Simulation summary

According to r²SCAN, ScCr4Al8 in I4/mmm has an intraband plasma frequency of 2.23 eV, a root mean square (RMS) electron velocity on the Fermi surface of 2.98 ×10⁵ m/s, an electrical resistivity times electron MFP of 31.5 ×10⁻¹⁶ Ω m², a ħω_p,min of 1.59 eV, a largest principal plasma frequency of 2.49 eV and a resistivity × MFP along the best axis of 25.5 ×10⁻¹⁶ Ω m².
According to r²SCAN, Ca2ZrPt3Ge4 in P-4m2 has an intraband plasma frequency of 3.59 eV, a root mean square (RMS) electron velocity on the Fermi surface of 5.11 ×10⁵ m/s, an electrical resistivity times electron MFP of 20.4 ×10⁻¹⁶ Ω m², a ħω_p,min of 1.79 eV, a largest principal plasma frequency of 4.20 eV and a resistivity × MFP along the best axis of 15.1 ×10⁻¹⁶ Ω m².
According to r²SCAN, monoclinic Mg2Pd4Au3 in C2/m has an intraband plasma frequency of 5.24 eV, a root mean square (RMS) electron velocity on the Fermi surface of 7.90 ×10⁵ m/s, an electrical resistivity times electron MFP of 14.8 ×10⁻¹⁶ Ω m², a ħω_p,min of 4.49 eV, a largest principal plasma frequency of 6.26 eV and a resistivity × MFP along the best axis of 11.0 ×10⁻¹⁶ Ω m².
According to r²SCAN, PdPt2P in Cmcm has an intraband plasma frequency of 4.77 eV, a root mean square (RMS) electron velocity on the Fermi surface of 6.55 ×10⁵ m/s, an electrical resistivity times electron MFP of 14.9 ×10⁻¹⁶ Ω m², a ħω_p,min of 3.94 eV, a largest principal plasma frequency of 5.42 eV and a resistivity × MFP along the best axis of 12.5 ×10⁻¹⁶ Ω m².